Simulation summary

r2SCAN (VASP) gives N on As's site at the coherent twin boundary on (111) in BAs (F-43m) (a rotation twin, charge 0, relative to its site in the bulk) (remark: not checked against measurements) a site energy (1.1 Å from the fault's middle towards the cation face, in hexagonal stacking) of 0.099 eV, a site energy (1.7 Å from the fault's middle towards the anion face, in cubic stacking) of 0.011 eV, a site energy (3.8 Å from the fault's middle towards the cation face, in cubic stacking) of 0.025 eV, a site energy (4.5 Å from the fault's middle towards the anion face, in cubic stacking) of 0.003 eV and a site energy (6.6 Å from the fault's middle towards the cation face, in cubic stacking) of 0.004 eV.
PBEsol on rescaled r2SCAN geometries (VASP) predicts that Y substituting for B at the (111) coherent twin boundary in BP (boron phosphide) (F-43m) (rotation twin, charge state 0, relative to the same site in the bulk) (remark: not checked against measurements; a lower structure may be missing) has a site energy (1.0 Å from the fault's middle towards the anion face, in hexagonal stacking) of 0.110 eV and a site energy (1.6 Å from the fault's middle towards the cation face, in cubic stacking) of -0.299 eV.
RPBE on rescaled r2SCAN geometries (VASP) predicts that Ge on Al's site at the coherent twin boundary on (111) in Al3Sc (Pm-3m) (a mirror twin, relative to its site in the bulk) (remark: not checked against measurements) has a site energy (0.0 Å from the fault's middle, beside 8 Al and 4 Sc) of -0.091 eV and a site energy (2.3 Å from the fault's middle, beside 8 Al and 4 Sc) of 0.030 eV.